formula, symmetry, system, theory, remark, maximum zone-center phonon frequency (no LO-TO splitting) [1/cm]
Rb2CdF2Cl2, I4/mmm, at 6 GPa, r2SCAN+D4, without LO-TO splitting, 433